B on Al's site next to Hf on Al's site in wurtzite AlN (space group P63mc) (charge -1, atom: Hf with 4 N at 2.02 to 2.16 Å and 1 B at 2.35 Å, part of the defect) was studied in PBEsol ΔSCF on r2SCAN geometries (remark: such values missed their lab check, which had only other elements; the ground state's spin is unsure; the frozen core may make Hf's shifts 10 to 20% too large), where its Hf 4f core-level shift with respect to Hf_Al in the +1 charge state equals -1.74 eV.

A Hf atom (bonded to 6 O at 2.10 to 2.29 Å and 1 N at 2.20 Å; bonded to the added N; 2.9 Å into the monoclinic HfO2(010) from the electrode's outer plane) at N on O's site (1.4 Å outside the electrode's outer plane) in a stack of m-HfO₂(010) clad between Mo(110) electrode layers was studied in PBEsol ΔSCF on r2SCAN geometries (remark: atoms' shifts narrowly missed their lab check; one small model of the interface; without the defect, a final state screened by an electron from the metal, up to 1 eV under the poorly screened one; a final state screened by an electron from the metal, up to 1 eV under the poorly screened one; the frozen core made Hf's shifts 21% too large in test molecules), where its XPS binding-energy shift of Hf 4f from the same atom's defect-free value equals -0.23 eV, its initial-state component of the Hf 4f CLS vs. the same atom in the defect-free cell equals -0.18 eV and its final-state component of the Hf 4f CLS vs. the same atom in the defect-free cell equals -0.05 eV.

A Hf atom (bonded to 7 O at 1.93 to 2.40 Å; bonded to the added O; 3.9 Å into the amorphous HfO2 from the interface) at interstitial O (charge +1; spin moment 1 μB; 4.2 Å into the amorphous HfO2 from the interface) in a stack of a-HfO₂/a-InGaZnO₄ stack was studied in HSE06 ΔSCF (remark: atoms' shifts narrowly missed their lab check; one small model of the interface; the mean of any spin-split line; includes a wider rearrangement of the stack; atoms move off their sites; the frozen core made Hf's shifts 21% too large in test molecules), where its Hf 4f binding energy shift relative to the average inside the defect-free amorphous HfO₂ equals 0.06 eV.

C on O's site next to Sr on Hf's site in HfZrO4 (space group Pc) (polar orthorhombic phase, Hf and Zr in alternate (001) planes, charge -2, on the O site with 2 Hf at 2.12 to 2.24 Å and 2 Zr at 2.15 to 2.26 Å, atom: Hf with 6 O at 2.03 to 2.27 Å and 1 C at 2.11 Å, 2.1 Å from the defect) was studied in HSE06 ΔSCF on r2SCAN geometries (remark: such values missed their lab check, which had only other elements; the frozen core may make Hf's shifts 10 to 20% too large), where its Hf 4f BE shift vs. pristine crystal equals -1.25 eV.